DFT results

| Formula | System | Functional | Remark | Result |
|---|---|---|---|---|
| diamond (space group Fd-3m) doped with 1.56 at.% substitutional tellurium on carbon sites (2.8×10²¹ atoms/cm³) | periodic array of neutral dopants, at the undoped r2SCAN lattice, site symmetry 3m, no spin-orbit coupling | LAK on r2SCAN geometries | not checked against measurements; another form is close in energy, and other methods may prefer it | ΔE_VBM (doped minus undoped, host cores aligned) 0.120 eV; fraction of spectral weight preserved at the valence band edge 89 %; VBM weight on Te 6.2 % |
| heavily magnesium-doped SiGe (F-43m, 1.5×10²¹ dopant atoms/cm³ on 6.25% of the germanium sites) | ordered alloy, periodic array of neutral dopants, at the undoped r2SCAN lattice, no spin-orbit coupling | r2SCAN meta-GGA | not checked against measurements | ΔE_VBM (doped minus undoped, host cores aligned) 0.433 eV; fraction of spectral weight preserved at the valence band edge 74 %; VBM weight on Mg 3.0 %; doping-induced conduction band edge shift (aligned at the host cores) 0.154 eV; spectral weight PKm(k) of the conduction band edge state 94 %; magnesium character of the conduction band edge 0.9 % |
| MgZnO2 (Pmc21) with Si on 3.12% of the Mg sites (6.6×10²⁰ cm⁻³) | ordered alloy, periodic array of neutral dopants, at the undoped r2SCAN lattice, no spin-orbit coupling | r2SCAN meta-GGA | not checked against measurements | ΔE_VBM (doped minus undoped, host cores aligned) -0.005 eV; fraction of spectral weight preserved at the valence band edge 89 %; VBM weight on Si 0.0 %; doping-induced conduction band edge shift (aligned at the host cores) -0.115 eV; spectral weight PKm(k) of the conduction band edge state 97 %; silicon character of the conduction band edge 0.8 % |
| CdTe (F-43m) with Cu on 3.12% of the Cd sites (4.5×10²⁰ cm⁻³) | periodic array of neutral dopants, at the undoped r2SCAN+rVV10 lattice, no spin-orbit coupling | r2SCAN meta-GGA | not checked against measurements | ΔE_VBM (doped minus undoped, host cores aligned) 0.127 eV; fraction of spectral weight preserved at the valence band edge 86 %; VBM weight on Cu 14 %; doping-induced conduction band edge shift (aligned at the host cores) 0.025 eV; spectral weight PKm(k) of the conduction band edge state 100 %; copper character of the conduction band edge 1.0 % |
| 2H-MoS2 (P63/mmc) with Re on 4.17% of the Mo sites (7.7×10²⁰ cm⁻³) | bulk layered crystal, periodic array of neutral dopants, at the undoped r2SCAN+rVV10 lattice, no spin-orbit coupling | LAK on r2SCAN+rVV10 geometries | not checked against measurements | ΔE_VBM (doped minus undoped, host cores aligned) -0.038 eV; fraction of spectral weight preserved at the valence band edge 99 %; VBM weight on Re 2.3 %; doping-induced conduction band edge shift (aligned at the host cores) -0.043 eV; spectral weight PKm(k) of the conduction band edge state 95 %; rhenium character of the conduction band edge 7.1 % |
| P-site-doped InP (F-43m) with 6.1×10²⁰ Cl atoms per cm³ (3.12% of that sublattice) | periodic array of neutral dopants, at the undoped r2SCAN+rVV10 lattice, site symmetry m, no spin-orbit coupling | HSE06 on r2SCAN geometries | not checked against measurements; the host is distorted throughout the cell | ΔE_VBM (doped minus undoped, host cores aligned) -0.028 eV; fraction of spectral weight preserved at the valence band edge 82 %; VBM weight on Cl 1.4 %; doping-induced conduction band edge shift (aligned at the host cores) 0.106 eV; spectral weight PKm(k) of the conduction band edge state 78 %; chlorine character of the conduction band edge 0.2 % |
| ZnO (P63mc) with Mo on 6.25% of the Zn sites (2.6×10²¹ cm⁻³) | periodic array of neutral dopants, at the undoped r2SCAN lattice, site symmetry m, no spin-orbit coupling | TASK on r2SCAN geometries | not checked against measurements; another form is close in energy, and other methods may prefer it; dopant states pin the Fermi level, so the carrier count is an estimate | ΔE_VBM (doped minus undoped, host cores aligned) -0.060 eV; fraction of spectral weight preserved at the valence band edge 71 %; VBM weight on Mo 0.4 %; valence band edge spin splitting (minority minus majority) 0.019 eV; doping-induced conduction band edge shift (aligned at the host cores) -0.131 eV; spectral weight PKm(k) of the conduction band edge state 60 % |
| Zn2SnO4 (P4122) with Mo on 6.25% of the Zn sites (1.5×10²¹ cm⁻³) | periodic array of neutral dopants, site beside 6 O, at the undoped r2SCAN lattice, no spin-orbit coupling | HSE06 on r2SCAN geometries | not checked against measurements | ΔE_VBM (doped minus undoped, host cores aligned) -0.095 eV; fraction of spectral weight preserved at the valence band edge 83 %; VBM weight on Mo 0.4 %; doping-induced conduction band edge shift (aligned at the host cores) -0.156 eV; spectral weight PKm(k) of the conduction band edge state 98 %; molybdenum character of the conduction band edge 1.3 % |
| Se-doped GaAlAs2 (P-4m2, 3.12% of As sites substituted, 6.8×10²⁰ cm⁻³) | ordered alloy, periodic array of neutral dopants, at the undoped r2SCAN lattice, no spin-orbit coupling | TASK on r2SCAN geometries | not checked against measurements | ΔE_VBM (doped minus undoped, host cores aligned) -0.072 eV; fraction of spectral weight preserved at the valence band edge 98 %; VBM weight on Se 1.4 %; doping-induced conduction band edge shift (aligned at the host cores) -0.084 eV; spectral weight PKm(k) of the conduction band edge state 97 %; selenium character of the conduction band edge 2.3 % |